DFT results

When the reaction MoCl5 → MoCl4* + Cl* at a full inhibitor layer of 3-hexyne (bound by hexyne → C6H9* + ½ H2; 3.0 per nm²) on clean platinum (111) surface (lateral cell area: 1.67 nm²) is calculated with rev-vdW-DF2//r2SCAN+rVV10 (remark: not checked against measurements; a surface atom is drawn up, over an unknown barrier; an unconfirmed saddle; the adsorbed precursor is ionized, so this holds only at about one per cell), the activation barrier (from the adsorbed state) is 2.31 eV.

When an O atom (bonded to 1 In and 2 Ga; 1.79 Å from the defect) at interstitial H (charge +1; as a hydroxyl; nearest metals In at 2.6 Å, In at 2.7 Å, In at 2.8 Å, Ga at 2.8 Å and In at 3.0 Å) in amorphous InGaZnO_x (In/Ga/Zn molar ratio 3/1/1) is calculated with r²SCAN (remark: not checked against measurements; a learned potential made the glass; without the cell's charged background, about 0.2 eV higher per unit of positive charge; with the core hole its sign may differ), the initial-state O 1s binding-energy shift (relative to its element's mean in the defect-free film) is 0.64 eV and the initial-state O 1s binding-energy shift (relative to the same atom without the defect) is 0.45 eV.

We ran RPBE ΔSCF on r2SCAN+rVV10 geometries on a Zn atom (in C2H5Zn; bonded to C, and to 3 Si and 2 Co of the surface) of reacted ZnEt2 (split into C2H5Zn (on Co and Si) and C2H5 (on Si)) on bare CoSi2(111), ending in a Si-Co-Si trilayer (coverage 0.91 per nm²) (remark: not checked against measurements; other products may be lower) and found that its core-level Zn 2p3/2 binding-energy shift (relative to Zn bonded to 2 C in gaseous ZnEt2, after adding the adsorbate-free surface's work function) is -2.35 eV.

When the aluminum self-interstitial in CuAl [C2/m, no. 12] (lattice parameter β = 125 deg) is calculated with PBEsol + transition-state theory with r2SCAN vibrations (remark: the same calculation in r2SCAN missed its lab check on diffusion in compounds; its lowest form is Al on Cu's site plus Cu interstitial), the log10 of the defect's own diffusion coefficient in cm²/s at 300 °C (along b) is -9.6.

When an O atom (bonded to 2 Ga and 1 Zn at 1.86 to 1.98 Å) in amorphous Ga-Zn mixed oxide with a molar Ga-to-Zn ratio of 2:1 (non-defective cell, melt-quench realization 1) is calculated with r²SCAN (remark: such values missed their lab check; a learned potential made the glass), the quadrupole coupling C_Q of ¹⁷O is 3.67 MHz and the field-gradient asymmetry η is 0.65.

When the reaction Si-N + HF → Si-F + H-N of one molecule with one Si-N bond in glassy Si4O5N2 (single site chosen for a low-energy transition state: bond length 1.62 Å, Si under attack with 3 N and 1 O neighbors, departing N with 2 Si neighbors and a bond angle of 142°) is calculated with r2SCAN+rVV10 (remark: a learned potential made the glass; the attacked bond doesn't fully break), the zero-point correction to the reaction energy (from the free gas and the empty glass) is 0.13 eV.

When an O atom (bonded to 3 In and 1 Zn; 3.62 Å from the defect) at an O vacancy (charge 0; the missing O was bonded to 1 In and 3 Zn; nearest metals In at 1.5 Å, Zn at 2.0 Å, Zn at 2.1 Å, Zn at 2.2 Å and Ga at 3.9 Å) in non-crystalline InGaZnO4 is calculated with HSE06 on r2SCAN geometries (remark: such values missed their lab check; a learned potential made the glass), the quadrupole coupling C_Q of ¹⁷O is -2.16 MHz.

When the gas-phase reaction Nb(NtBu)(NMe2)3 → Nb(NtBu)(NMe2)2 + NMe2 is calculated with a collision-limit estimate on CCSD(T)//PBE0-D3(BJ) (remark: not checked against measurements), the log10 of an upper bound on the high-pressure rate constant in s⁻¹ (200 °C) is -18.2, the log10 of an upper bound on the high-pressure rate constant in s⁻¹ (300 °C) is -11.4 and the log10 of an upper bound on the high-pressure rate constant in s⁻¹ (400 °C) is -6.6.

We ran PBEsol on HSE06 geometries on a vacancy–vacancy defect pair (V_O–V_O) in alpha-quartz SiO2 (charge -1, spin 1/2, about C2 symmetry, nucleus: Si with 3 O at 1.66 to 1.68 Å and 1 Si at 2.53 Å, 2.53 Å from the atom with the most spin, mean of 2 alike) (remark: the isotropic part lacks core polarization) and found that its isotropic ²⁹Si hyperfine coupling a is -483 MHz and its axial ²⁹Si hyperfine coupling b (A∥ = a + 2b) is -16.2 MHz.

When Rh2P [Fm-3m] (r2SCAN structure) is calculated with r2SCAN + Boltzmann transport with a constant mean free path (remark: not checked against measurements), the transverse orbital magnetoresistance Δρ/ρ (averaged over three axes, with field times mean free path at 100 T nm) is 0.28 %, the transverse orbital magnetoresistance Δρ/ρ (averaged over three axes, with field times mean free path at 1000 T nm) is 13 %, the longitudinal orbital magnetoresistance Δρ/ρ (averaged over three axes, with field times mean free path at 100 T nm) is 0.074 % and the longitudinal orbital magnetoresistance Δρ/ρ (averaged over three axes, with field times mean free path at 1000 T nm) is 2.0 %.

When GaH2(NiPr2) → GaH(NiPr2) + H (gas phase) is calculated with B2GP-PLYP-D3(BJ)//ωB97X-D3(BJ) (remark: not checked against measurements), the bond dissociation energy at 0 K is 3.39 eV.

We ran optB88-vdW//rev-vdW-DF2 on the forward step Al(N(CH3)2)* → Al* + N(CH3)2* on the mixed Al/Ir-terminated IrAl(110) surface (remark: this method puts whole depositions too far uphill) and found that its reaction energy (each species adsorbed separately) is 0.90 eV.

We ran r²SCAN on a carbon–carbon defect pair (C_O–C_O) in α-Al2O3 (charge -2, C1 symmetry, atom: the defect's C with the shorter distance to its nearest Al, with 4 Al and 1 C as neighbours) and found that its on-site force constant (stiffest axis, with all other atoms held) is 34.8 eV/Å², its on-site force constant (middle axis, with all other atoms held) is 26.5 eV/Å² and its on-site force constant (softest axis, with all other atoms held) is 9.61 eV/Å².

We ran PBEsol on HSE06 geometries on the model's 41 O atoms bonded to four Hf in the orthorhombic HfO2 in a stack of orthorhombic HfO2(100) on amorphous Al2O3 (remark: atoms' shifts narrowly missed their lab check; one small model of the interface) and found that its mean initial-state O 1s binding-energy shift (relative to the mean line inside the orthorhombic HfO2) is 0.19 eV, its lowest initial-state O 1s binding-energy shift (relative to the mean line inside the orthorhombic HfO2) is -0.10 eV and its highest initial-state O 1s binding-energy shift (relative to the mean line inside the orthorhombic HfO2) is 0.46 eV.

We ran CCSD(T)//ωB97X-D3(BJ) on the gas-phase dissociative electron attachment e⁻ + Me2NNH2 → CH3NNH2 + CH3⁻ (parent molecule: 1,1-dimethylhydrazine) (remark: not checked against measurements) and found that its thermochemical threshold energy at 0 K is 2.66 eV.

We ran r2SCAN ΔSCF on the metal atom (of those within 4 Å) whose 1s level changes most at an O vacancy (charge +2) in amorphous Ga-Zn mixed oxide with a molar Ga-to-Zn ratio of 1:5 (remark: not checked against measurements; a learned potential made the glass; without the cell's charged background, about 0.2 eV higher per unit of positive charge; some sites include a lasting rearrangement of the glass) and found that its core-level Zn 2p binding-energy shift (relative to its element's mean in the defect-free film, mean over 7 sites where that is Zn) is 0.81 eV, its core-level Zn 2p binding-energy shift (relative to its element's mean in the defect-free film, lowest of 7 sites where that is Zn) is -0.13 eV and its core-level Zn 2p binding-energy shift (relative to its element's mean in the defect-free film, highest of 7 sites where that is Zn) is 1.27 eV.